With r²SCAN+rVV10, we obtain for PdSiS3 (001) (C2/m) (terminated by S over Si) a scalar surface stress ½ Tr f (positive if tensile) of 0.1 N/m.
Calculations on D019 Mn3Ga (10-10) (P6_3/mmc) (terminated by MnGa over 2 Mn) with DFT (r2SCAN) yield a displacement of surface manganese atoms away from the middle of the slab of -0.03 Å and a displacement of surface gallium atoms away from the middle of the slab of -0.07 Å.
Calculations on the Sm_Ca defect in Ca4SiN4 (P2_1/c) (atomic position 4e: 0.05, 0.08, 0.38) with r²SCAN with HSE06 band edges (remark: 4f levels left out) yield an ε(+/0) − Ev of 2.43 eV and an Ec − ε(+/0) of 0.03 eV.
With DFT (r2SCAN), we obtain for RbGd2CuS4 (001) (Cmcm) (terminated by RbCuS over S and, on the other side, terminated by S over Gd) a mean surface energy γ of 0.52 J/m^2, an occupied surface-state level above the bulk VBM of 0.21 eV and an azimuthally averaged mean surface stress (tensile > 0) of 0.2 N/m.
With DFT (r2SCAN), we obtain for Bi2(SeO3)3 (P2_1/c) a theoretical direct band gap of 4.06 eV and a theoretical energy gap including spin-orbit interaction of 3.26 eV.
With hybrid DFT (HSE06), we obtain for F_i-Y_Hf in baddeleyite-type HfO2 (remark: Y_Hf–F_i(+1) can rearrange into a lower defect; Y_Hf–F_i(+1) is lower with its parts further apart; the host may rearrange around Y_Hf–F_i(+1); a lower state of Y_Hf–F_i(+1) may be missing; Y_Hf–F_i can rearrange into a lower defect) a total magnetic moment in charge state +1 of 1 μB.
Calculations on the Cl_O defect in beta-K2CO3 (8f (0.17, 0.4, 0.69)) with r²SCAN with HSE06 band edges yield a number of singly occupied orbitals in the +1 charge state of 0.00, a number of singly occupied orbitals in the 0 charge state of 1 and a number of singly occupied orbitals in the -1 charge state of 0.00.
With DFT (r2SCAN), we obtain for the (101) surface of Ga2GeSe (I-42d) (ending in half a plane of Ga over Ge, from the bulk band edges) a VBM depth below vacuum of 4.88 eV.